Simulation summary

MACE-MPA-0 (machine-learned potential) predicts that trigonal LaIrRhO6 (lanthanum iridium rhodium oxide) [P312, trigonal] (remark: not the ground state) has a vt (polycrystal) of 2.444 km/s and a Debye temperature derived from elastic moduli of 341.0 K.
rigid-ion Morse (force field) gives BaSrCo3O5 [Imm2] (remark: doubtful: it relaxed to a cell whose proportions differ from the given one's by over 8%) a vt (polycrystal) of 2.644 km/s and a Debye temperature derived from elastic moduli of 367.6 K.
PET-OMAD-S (machine-learned potential) predicts that KNaLiRhH6 [F-43m] has a vt (polycrystal) of 2.980 km/s and a Debye temperature derived from elastic moduli of 446.1 K.
PET-OMat-S (machine-learned potential) predicts that monoclinic BeZnCd8S4Te6 [Pm, monoclinic] has a vt (polycrystal) of 1.773 km/s and a Debye temperature derived from elastic moduli of 190.5 K.
GGA-PBEsol predicts that tetragonal VCr4Al intermetallic [P4/mmm, tetragonal] has a vt (polycrystal) of 3.935 km/s and a Debye temperature derived from elastic moduli of 568.8 K.
PET-OMAD-S (machine-learned potential) predicts that tetragonal Rh2AgAu3Zn6 intermetallic [I4mm, tetragonal] has a vt (polycrystal) of 1.766 km/s and a Debye temperature derived from elastic moduli of 243.2 K.
MACE-MPA-0 (machine-learned potential) gives triclinic Ir4Sb3AsTe4 [P1, triclinic] a vt (polycrystal) of 2.623 km/s and a Debye temperature derived from elastic moduli of 309.0 K.
PET-MAD-S 1.6 (machine-learned potential) predicts that Ca4Nb4SnGe3 [Amm2] has a vt (polycrystal) of 2.668 km/s and a Debye temperature derived from elastic moduli of 311.7 K.
r²SCAN predicts that tetragonal MnFe2MgN (manganese iron magnesium nitride) [P4/mmm, tetragonal] has a vt (polycrystal) of 3.305 km/s and a Debye temperature derived from elastic moduli of 480.5 K.
rigid-ion Morse (force field) predicts that triclinic Zn4SiGe3O12 [P-1, triclinic] has a vt (polycrystal) of 4.326 km/s and a Debye temperature derived from elastic moduli of 686.7 K.
GGA-PBEsol predicts that Cs2SnBrI3 [Immm] has a vt (polycrystal) of 1.102 km/s and a Debye temperature derived from elastic moduli of 101.3 K.
GGA-PBEsol gives CoRh2SeS3 [R-3m] a vt (polycrystal) of 2.707 km/s and a Debye temperature derived from elastic moduli of 360.0 K.
PET-MAD-S 1.6+D3(BJ) (machine-learned potential) gives tetragonal CsKNa2Mg4Bi4 [I4mm, tetragonal] a vt (polycrystal) of 1.500 km/s and a Debye temperature derived from elastic moduli of 154.4 K.
GGA-PBEsol predicts that Cr2GaC [R-3m] has a vt (polycrystal) of 3.285 km/s and a Debye temperature derived from elastic moduli of 493.1 K.
SevenNet-l3i5 (machine-learned potential) gives YIn3Ir4O14 [R-3m] a vt (polycrystal) of 2.956 km/s and a Debye temperature derived from elastic moduli of 431.5 K.
MACE-MPA-0 (machine-learned potential) predicts that Sr4Zn2SbP3 [Cm] has a vt (polycrystal) of 2.214 km/s and a Debye temperature derived from elastic moduli of 244.8 K.